Calculated properties

formula; space group; case; method; result
RuNiCo4; C2/m, #12; cell parameters taken from RuIrCo4; PBEsol; "density of states within about 0.2 eV of the Fermi level 1.487 states/eV per atom; spin polarisation near the Fermi level -55.72 %; largest spin moment on one atom 1.951 μB"
Ti2NbVO8; Pmmm, #47; -; r²SCAN; "density of states within about 0.4 eV of the Fermi level 0.308 states/eV per atom; spin polarisation near the Fermi level 58.02 %; largest spin moment on one atom 1.476 μB"